DFT results

Crystal & Functional & Remark & Static dielectric constant \\
\hline
amorphous 78.7ZnO-14.9SiO₂-6.4In₂O₃ (mol%) & r2SCAN meta-GGA & a learned potential made the glass & 11.6 \\
amorphous Si53B19Y18Zr10 oxide & r2SCAN meta-GGA & a learned potential made the glass & 7.15 \\
amorphous 51.3ZnO-25.6GeO₂-20.5WO₃-2.6Al₂O₃ (mol%) & r2SCAN meta-GGA & a learned potential made the glass & 10.1 \\
amorphous 89.5SiO₂-10.5Al₂O₃ (mol%) & r2SCAN meta-GGA & a learned potential made the glass & 4.17 \\
amorphous Si50B26P24 oxide & r2SCAN meta-GGA & a learned potential made the glass & 4.07 \\
amorphous Hf73Lu16Al11 oxide & r2SCAN meta-GGA & a learned potential made the glass & 16.5 \\
amorphous Ge₁₈Si₁₈Te₆₄ & r2SCAN meta-GGA & a learned potential made the glass & 15.4 \\
amorphous 72ZnO-15WO₃-13SnO₂ (mol%) & r2SCAN meta-GGA & a learned potential made the glass & 16.6 \\
amorphous 88.3SiO₂-7.3Al₂O₃-4.5P₂O₅ (mol%) & r2SCAN meta-GGA & a learned potential made the glass & 4.19 \\
amorphous Sb40Se52Te8 & r2SCAN meta-GGA & a learned potential made the glass & 29.4 \\
amorphous Ge₂₀Sb₅Se₄₆Te₂₉ & r2SCAN meta-GGA & a learned potential made the glass & 14.2 \\
amorphous Si50La26Zr16Ti8 oxide & r2SCAN meta-GGA & a learned potential made the glass & 12.6 \\